First-principles data

Q: What does r²SCAN give for an O atom (bonded to 1 Ga and 3 Zn; 2.96 Å from the defect) at interstitial H (charge -1; as H on metal; nearest metals Zn at 1.6 Å, Ga at 2.4 Å, Ga at 2.6 Å, Zn at 3.3 Å and Zn at 3.4 Å) in amorphous InGaZnO4 quenched at 270 K/ps (remark: such values missed their lab check; a learned potential made the glass; usually not the lowest form at this charge; includes a lasting rearrangement of the glass)?
A: The ¹⁷O quadrupolar coupling constant C_Q is -2.70 MHz and the asymmetry parameter η of the electric field gradient tensor is 0.88.

Task: estimate the r²SCAN result for an O atom (bonded to 3 Ga at 1.86 to 1.91 Å) (the higher in coupling of 2 such) in glassy Ga2O3 (melt-quench model no. 2, without defects) (remark: such values missed their lab check; a learned potential made the glass).
Answer: ¹⁷O quadrupolar coupling constant C_Q 6.01 MHz and asymmetry parameter η of the electric field gradient tensor 0.23

Task: estimate the HSE06 on r2SCAN geometries result for an O atom (bonded to 3 In and 1 Ga; 3.60 Å from the defect) at interstitial H (charge +1; as a hydroxyl; nearest metals Zn at 2.5 Å, Ga at 2.5 Å, In at 2.6 Å, Ga at 2.7 Å and In at 2.8 Å) in amorphous 2:1:1 indium-gallium-zinc oxide (remark: such values missed their lab check; a learned potential made the glass).
Answer: ¹⁷O quadrupolar coupling constant C_Q -2.67 MHz

Q: What does LAK on r2SCAN geometries give for an O atom (neighbours Ga at 1.83 Å (which has 4 O), Ga at 1.92 Å (4 O), In at 2.12 Å (5 O); 3.94 Å from the defect) at an O vacancy (charge +2; the missing O was bonded to 1 In and 2 Ga; nearest metals Ga at 1.7 Å, Ga at 1.8 Å, In at 2.1 Å, Ga at 3.0 Å and Ga at 3.2 Å) in amorphous In-Ga mixed oxide with a molar In-to-Ga ratio of 1:1 (remark: such values missed their lab check; a learned potential made the glass)?
A: The ¹⁷O quadrupolar coupling constant C_Q is 4.99 MHz and the asymmetry parameter η of the electric field gradient tensor is 0.45.

Task: estimate the r²SCAN result for an O atom (bonded to 4 In at 2.18 to 2.31 Å) in amorphous 10:1:1 indium-gallium-zinc oxide (melt-quench model no. 1, without defects) (remark: such values missed their lab check; a learned potential made the glass).
Answer: ¹⁷O quadrupolar coupling constant C_Q 1.26 MHz and asymmetry parameter η of the electric field gradient tensor 0.42

Task: estimate the r²SCAN result for an O atom (bonded to 3 In and 1 Zn; 3.74 Å from the defect) at interstitial H (charge +1; as a hydroxyl; nearest metals Zn at 2.3 Å, In at 2.6 Å, In at 2.6 Å, Zn at 2.6 Å and In at 3.0 Å) in amorphous 4:2:3 indium-gallium-zinc oxide (remark: such values missed their lab check; a learned potential made the glass; the structure isn't a minimum in HSE06; includes a lasting rearrangement of the glass).
Answer: ¹⁷O quadrupolar coupling constant C_Q 2.34 MHz and asymmetry parameter η of the electric field gradient tensor 0.87